DFT results

crystal	space group	method	average of the 4 shortest interatomic distances from the Si site [Å]
LaGaSi	C2/m	DFT-r2SCAN	2.697